cubic lithium bismuthide by PBE+D3(BJ) -> reciprocal of the direction-averaged inverse hole effective mass 0.205 mₑ